DFT results

Cs<sub>2</sub>LiYI<sub>6</sub> (Fm-3m) was studied in DSH, where its computed width of the largest electronic gap close to E<sub>F</sub> equals 5.278 eV and its computed occupied-unoccupied gap equals 5.278 eV.